{"compound": "MgZn2-type Na2Ba", "method": "DFT-r2SCAN", "mean Bader basin volume (Na) [Å³]": 29.1, "mean Bader basin volume (Ba) [Å³]": 76.1}
{"compound": "triclinic CsHfPS5", "space_group": "P-1, #2", "method": "r2SCAN+rVV10", "mean Bader basin volume (Cs) [Å³]": 36.7, "mean Bader basin volume (Hf) [Å³]": 12.4, "mean Bader basin volume (P) [Å³]": 10.0, "mean Bader basin volume (S) [Å³]": 31.8}